DFT results

| Crystal | Case | Functional | Remark | Energy relative to AbA BccB stacking [meV per unit cell] | Perpendicular distance between facing atomic planes of neighbouring layers [angstrom] |
|---|---|---|---|---|---|
| bilayer of GaSe-type Ga2SSe (S-Ga-Ga-Se from the bottom) on H-MoTe2 in AbA AbbA stacking | stacking written from the bottom layer up, anion sites capitalized, lattice mismatch fully accommodated by strain | rev-vdW-DF2 | not checked against measurements; sensitive to the choice of valence shells | 77.85 | 3.941 |